First-principles data

crystal	system	theory	remark	Gibbs free energy barrier at 80 °C (largest rise from the reactants or any preceding minimum) [kJ/mol]	decadic logarithm of the Eyring–Polanyi rate per bond in s⁻¹ at 80 °C with etchant at 1 mol dm⁻³
Si–Ge bond cleavage in SiH$_{3}$-GeH$_{3}$ (a cluster model of SiGe) by OH⁻ in aqueous solution	3 further explicit waters, etchant at 1 mol/L, associative path	ωB97M-V/SMD//B3LYP-D4	this method missed its lab check; the change with temperature is unreliable; ωB97M-V's barriers for Ge and SiGe are far above those from measured etch rates	63.0	3.5